Simulation summary

gas-phase dissociative ionization e⁻ + SiF3(StBu) → SiF3⁺ + StBu + 2 e⁻
functional: ωB97M-V//ωB97X-D3(BJ)
remark: not checked against measurements
0 K thermochemical limit for the reaction: 13.15 eV

Si dangling bond (backed by two N and one O) with added Cl near the interface of SiO2 on Si3N4, 0.7 Å into the amorphous Si3N4 from interface 2
functional: HSE06 hybrid DFT
remark: one site in one model; the site was built around H, so may be tight; a lower structure may be missing; not checked against measurements
energy gain on capture of a free Cl atom (positive if bound) without change of the charge state 0: 4.07 eV
Cl binding energy with EF at midgap of a-Si3N4 (free-atom reference, positive = bound): 4.07 eV
Cl binding energy with EF at the conduction band edge of a-Si3N4 (free-atom reference, positive = bound): 2.00 eV

cubic In2O3, Ti_In-O_i complex, charge 0, spin 1/2, on the In site with 6 O at a mean 2.19 Å, about C1 symmetry, nucleus: In with 6 O at 2.12 to 2.20 Å, 3.76 Å from the atom with the most spin
functional: r2SCAN on HSE06 geometries
remark: this charge is never the stable one
CQ(¹¹⁵In): 117 MHz
integrated spin magnetization in the atom's Voronoi volume: 0.000 electrons

cleavage of the Sn–O bond in the tin-oxo resist model cluster Sn(OH)3-OSn(OH)2CH3 by aqueous HF, 3 further explicit waters, etchant at 1 mol/L, a path on which the metal first binds the new group
functional: ωB97M-V/SMD//B3LYP-D4
remark: this method missed its lab check; includes the metal's uptake of water; the metal may hold too few waters; forms with a further bridge, which can be much lower, were left out
electronic energy of the product complex relative to the isolated reactants: -112.3 kJ mol⁻¹

reaction AlH(Cp)* → Al(Cp)* + H* on Al-terminated θ-CuAl2(001)
functional: r2SCAN+rVV10//rev-vdW-DF2
remark: the same calculation in rev-vdW-DF2 missed its lab check
Ea from the adsorbed reactant: 0.39 eV

α-quartz SiO2 (P3221), N on O's site next to interstitial H, in its lowest form at each charge
functional: DD-r2SCAN
remark: not checked against measurements
ε(+/0) − Ev: 2.96 eV
linear pressure coefficient of ε(+1/0) − E_VBM: 21 meV/GPa
rate of change with pressure of EC − ET for the (+1/0) level: 108 meV/GPa

Si0.5Ge0.5(100)-(2×1) with its dimer atoms each bearing one H, etch step F2(g) → 2 F (together on the site's own Si), with the surface's Ge-Si and Si-H parted (the first reaction of F2 near the Si-Ge dimer bond of (*Ge)2(*GeH)SiH), at a site where one Ge atom starts bonded to H at 1.54, Si at 2.40, Si at 2.41, Si at 2.44 Å, 1.22 nm² cell
functional: HSE06-D3(BJ)//r2SCAN+rVV10
remark: not checked against measurements; one random arrangement of the alloy; other bonds change too
reaction energy with the separated reactants as the zero of energy: -7.15 eV

gaseous SiMe3(NMe2)⁺, doublet, cation of: (dimethylamino)trimethylsilane (DMATMS)
functional: ωB97X-D3(BJ)
zero-point energy: 5.265 eV

cubic Au (Fm-3m), exchange of a solute Ti atom with a neighboring Au vacancy, 2.92 Å jump with fractional vector 0, 0.5, 0.5
functional: r2SCAN meta-GGA
remark: not checked against measurements; sensitive to the k-points; not relaxed in its magnetic state
forward hop barrier: 0.80 eV

amorphous InGaZnO4 of low density (5.53 g/cm³), Ga atom (neighbours O at 1.80, 1.83, 1.86 and 1.87 Å; nearest metal Zn at 2.92 Å; 2.41 Å from the defect) at interstitial H (charge +1; as a hydroxyl; nearest metals Ga at 2.4 Å, In at 2.7 Å, Ga at 2.8 Å, Zn at 2.9 Å and Ga at 2.9 Å)
functional: r2SCAN meta-GGA
remark: such values missed their lab check; a learned potential made the glass
⁷¹Ga quadrupolar coupling constant C_Q: -16.4 MHz
asymmetry ηQ of the quadrupole coupling tensor: 0.86

CaNi2Ge2 (I4/mmm)
functional: DFT (PBEsol)
remark: not checked against measurements
λ: 0.410
transport electron-phonon coupling constant λtr along a: 0.486
transport EPC constant λtr (c axis): 0.388
ω_log: 12.8 meV

Pt vacancy in a stack of amorphous HfO2 between Pt(111) electrodes, in the electrode's outer plane at interface 1, at a site bonded to 1 O + 9 Pt, 9.9×10¹³ per cm²
functional: r2SCAN meta-GGA
remark: one site in one model
closest Pt-Pt approach across the vacancy: 2.69 Å

a-Al2O3/a-InGaZn4O7 interface with a nearby oxygen vacancy, 5.2 Å into the amorphous Al2O3 from interface 1, at a site bonded to 3 Al
functional: TASK
remark: one site in one model; one charge is only metastable; a nearby site is lower; a lower state of another sort isn't counted; includes a wider rearrangement of the stack; not converged with the cell's size; a lower structure may be missing; the same calculation in HSE06 missed its lab check
(+2/0) charge transition level above the a-InGaZn4O7 VBM: 3.15 eV

orthorhombic PtSi (Pnma), free-standing [010] nanowire (d = 0.46 nm), 4 atoms per repeat, as Pt2Si2, 300 K, current along the wire
functional: PBEsol on rescaled r2SCAN geometries
remark: not checked against measurements; the relaxation wasn't fully converged; functionals differ widely on its moments; its moments gain little, and may vanish with more k-points; another spin state competes
ballistic conductance Gb: 4.51 G₀
specific ballistic conductance Gb/A: 2.11 ×10¹⁵ S/m²
specific ballistic conductance (G/A) divided by its bulk value: 4.86
conductivity ratio σ/σ_bulk assuming equal, constant relaxation times: 3.36

alpha-Al2O3 (R-3c), V_O, charge -1, spin 1/2, about C1 symmetry, nucleus: O with 4 Al at 1.84 to 1.95 Å, 3.15 Å from the atom with the most spin
functional: HSE06 hybrid DFT
remark: this charge is never the stable one
¹⁷O principal hyperfine coupling constant (smallest in magnitude): -22.9 MHz
¹⁷O A-tensor eigenvalue of intermediate magnitude: -23.1 MHz
¹⁷O HFC principal value Aii (greatest in magnitude): -29.8 MHz
core spin-polarisation contribution to A_iso(¹⁷O): 1.18 MHz

gaseous P(NCO)3, name: tris(isocyanato)phosphine
functional: ωB97X-D3(BJ)
net atomic charge of phosphorus in the Hirshfeld scheme: 0.38 e
Hirshfeld charge on each isocyanato ligand: -0.12 e

a 4-layer stack of MoS2 in AbA BcB CbC AcA stacking, sites lettered from the bottom, anions in capitals
functional: rev-vdW-DF2
remark: not checked against measurements
computed band gap: 0.99 eV

bilayer of MoSSe (Se-Mo-S from the bottom) on MoSSe (S-Mo-Se from the bottom) in AbA BaB stacking, sites lettered from the bottom, anions in capitals
functional: HSE06 on r2SCAN+rVV10 geometries
remark: not checked against measurements
computed band gap: 1.86 eV

dissociation of adsorbed CHCHCHCCH into adsorbed CHCHCCH and CH on Ni/Si-terminated NiSi(010) (lattice parameters b < a < c)
functional: rev-vdW-DF2
dTS(C–C) of the breaking bond: 2.21 Å
magnitude of the TS imaginary frequency with the slab atoms held fixed: 404 cm-1
net Bader charge of the adsorbate at the transition state: -3.01 e
ZPVE correction to the forward barrier height: -0.11 eV

adsorbed MoOBr2 on Si-terminated tetragonal MoSi2(112)
functional: r2SCAN+rVV10//rev-vdW-DF2
remark: the same calculation in rev-vdW-DF2 missed its lab check on binding energies; some starts fell apart, so it may be short-lived
G_ads (harmonic), 10 Pa, 200 °C: -2.99 eV
G_ads (harmonic), 10 Pa, 300 °C: -2.69 eV
G_ads (harmonic), 10 Pa, 400 °C: -2.39 eV

aqueous cleavage of the Hf-O bond of Hf(OH)3-OZr(OH)3 (a cluster model of doped or mixed HfO2) by HF, 3 further explicit waters, etchant at 1 mol/L, a path on which the metal first binds the new group
functional: ωB97M-V/C-PCM//B3LYP-D4
remark: this method missed its lab check; includes the metal's uptake of water; the metal may hold too few waters; forms with a further bridge, which can be much lower, were left out
ΔG of the reactant complex vs. separated reactants (25 °C): -117.6 kJ mol⁻¹
Gibbs free energy of the first transition state (Hf-F bond formation) relative to the separated reactants at 25 °C: -88.2 kJ mol⁻¹
Gibbs free energy change from the separated reactants to the bond-intact intermediate bearing a new non-water ligand on the metal center at 25 °C: -190.2 kJ mol⁻¹
ΔG of TS2 vs. separated reactants (Hf–O cleavage, 25 °C): -82.7 kJ mol⁻¹
Gibbs free energy of the product complex relative to the separated reactants at 25 °C: -131.1 kJ mol⁻¹

β-Si3N4, C_Si-O_i complex, charge -1, spin 1/2, about C1 symmetry, nucleus: C with 1 O at 1.22 Å and 2 N at 1.42 to 1.43 Å, part of the defect, 3.2 Å from the atom with the most spin
functional: r2SCAN on HSE06 geometries
remark: this charge is never the stable one
integrated spin magnetization in the atom's Voronoi volume: -0.001 electrons

pair of neutral Li and Na atoms in vacuum, lowest electronic state found
functional: scalar-relativistic r2SCAN
energy gap between the two lowest electronic configurations found at 0.05 Å: 0.82 eV
energy gap between the two lowest electronic configurations found at 0.07 Å: 0.34 eV
energy gap between the two lowest electronic configurations found at 0.1 Å: 0.08 eV
energy gap between the two lowest electronic configurations found at 0.125 Å: 0.11 eV
energy gap between the two lowest electronic configurations found at 0.15 Å: 0.02 eV
energy gap between the two lowest electronic configurations found at 0.2 Å: 0.21 eV

NbF on Si-terminated NbSi2(10-12)
functional: rev-vdW-DF2
d(Nb_ads–Si_surf), shortest: 2.56 Å
nearest-neighbour distance from adsorbate Nb to surface Nb: 3.20 Å
niobium–fluorine bond length in the adsorbate: 1.90 Å